DFT results

Within r2SCAN + SOC, monoclinic CrFe$_{2}$Rh$_{2}$ (C2/c) is found to have an orbital moment per Cr atom for M ∥ [1 0 0.87] of -0.008 μB, an orbital moment per Fe atom for M ∥ [1 0 0.87] of 0.062 μB, an orbital moment per Rh atom for M ∥ [1 0 0.87] of 0.035 μB, an orbital moment μ$_{L}$ of Cr for b-axis magnetisation of 0.003 μB, an orbital moment μ$_{L}$ of Fe for b-axis magnetisation of 0.070 μB and an orbital moment μ$_{L}$ of Rh for b-axis magnetisation of 0.048 μB. Conduction electrons in trigonal MgZn$_{4}$S$_{5}$ (P3m1) was studied in HSE06 + SOC, where its peak thermoelectric power factor per relaxation time at 300 K equals 1.7 ×10¹⁰ W/(m K² s), its peak thermoelectric power factor per relaxation time at 600 K equals 4.3 ×10¹⁰ W/(m K² s) and its peak thermoelectric power factor per relaxation time at 900 K equals 8.3 ×10¹⁰ W/(m K² s). Within r2SCAN + SOC, orthorhombic Hf$_{2}$CuGe$_{4}$ (Cmcm) (remark: The undoped crystal's own electrons and holes change the coefficient by 10 μV/K or more up to 10²¹ per cm³ at 300 K, up to 10²¹ at 600 K and up to 10²¹ at 900 K, and the second set's often at heavier doping and lower temperature too. Those values hang on the overlap, and on giving electrons and holes the same relaxation time) is found to have a S (undoped, 300 K) of 6 μV/K, a S (undoped, 600 K) of 9 μV/K and a S (undoped, 900 K) of 12 μV/K. Within r2SCAN+rVV10, triclinic Cu$_{2}$AuF$_{8}$ (P-1) is found to have a saturation magnetic polarisation J$_{s}$ of 0.25 T and a spin polarization at the Fermi level of -100 %.